| crystal | symmetry | case | functional | result | measured |
|---|---|---|---|---|---|
| CaZn₂WAs₄ | I4̄2m | - | vdW-DF2 | density of states within about 0.2 eV of the Fermi level 0.127 states/eV per atom | - |
| CoPd₃ | P4/mmm | (001) biaxial strain, ε = -1% | hybrid DFT (HSE06) | density of states within about 0.2 eV of the Fermi level 0.322 states/eV per atom; spin polarisation near the Fermi level -31.69 %; largest spin moment on one atom 2.501 μB; energy relative to the unstrained cell 0.381 meV/atom; mean in-plane stress, positive in tension -1.992 GPa | unstrained CoPd3 (phase not stated): ordered moment 1.92 μB (for Co, neutron diffraction) |
| Cd₄SnS₅ | I4/mmm | under 2 GPa pressure | MS0 | density of states within about 0.2 eV of the Fermi level 0.086 states/eV per atom | - |
| Gd₃AlC | Pm3̄m | biaxially strained by -3.6% in the (001) plane, cell otherwise fixed | hybrid DFT (HSE06) | density of states within about 0.2 eV of the Fermi level 0.284 states/eV per atom; spin polarisation near the Fermi level -6.50 %; largest spin moment on one atom 7.031 μB; energy relative to the unstrained cell 42.25 meV/atom; mean in-plane stress, positive in tension -8.318 GPa | - |
| AlB₃P₂As₂ | P3m1 | - | rev-vdW-DF2 | density of states within about 0.2 eV of the Fermi level 0.184 states/eV per atom | - |
| rutile NbO₂ | - | cell parameters taken from MoO₂ | DFT (PBEsol) | density of states within about 0.2 eV of the Fermi level 0.752 states/eV per atom | - |
| face-centered cubic Pd | - | +3.6% uniaxial deformation along [110], cell otherwise fixed | DFT (LDA) | density of states within about 0.2 eV of the Fermi level 2.187 states/eV per atom; mean Fermi velocity 2.938 10⁵ m/s; Drude plasma energy (mean over directions) 7.459 eV; resistivity times mean free path, ρλ (mean over directions) 4.131 10⁻¹⁶ Ω m²; energy relative to the unstrained cell 16.75 meV/atom; uniaxial stress, positive in tension 9.805 GPa | unstrained Pd (Fm-3m): plasma energy 6.5 eV (crystalline, Drude fit) |
| BaCd₄La | F4̄3m | cell parameters taken from BaMg₄La | hybrid DFT (HSE06) | density of states within about 0.2 eV of the Fermi level 0.660 states/eV per atom | - |
| A15 V3Si | Pm-3n | -2% uniaxial strain along [110] | DFT (r2SCAN) | density of states within about 0.2 eV of the Fermi level 1.325 states/eV per atom; energy relative to the unstrained cell 0.731 meV/atom; uniaxial stress, positive in tension -2.568 GPa | - |
| Ta₆RuCo | Pm3̄ | - | hybrid DFT (HSE06) | density of states within about 0.2 eV of the Fermi level 0.441 states/eV per atom | - |
| NbNiCd | F-43m | - | TM | density of states within about 0.2 eV of the Fermi level 1.629 states/eV per atom; mean Fermi velocity 2.002 10⁵ m/s | - |
| PdAl | P213 | +2% biaxial strain in the (001) plane, other dimensions held | DFT (PBEsol) | density of states within about 0.2 eV of the Fermi level 0.274 states/eV per atom; energy relative to the unstrained cell 12.74 meV/atom; mean in-plane stress, positive in tension 6.784 GPa | - |